Within rev-vdW-DF2//r2SCAN+rVV10, the etch step (*Si)2(*SiH)SiCl + HCl(g) → (*Si)(*SiH)SiCl2 + *SiH (HCl breaking the Si-Si back bond) on Si(100)(2×1)-H, one H atop each dimer atom (A = 1.18 nm² per surface cell) (remark: not checked against measurements) is found to have an adsorption energy of the reactant in the initial state, negative when bound of -0.19 eV.